DFT results

crystal	space group	case	functional	ionization potential [eV]
Ga5PAs2Sb2	R3m	(11-20) surface, 6.2 Å film	r2SCAN meta-GGA	5.15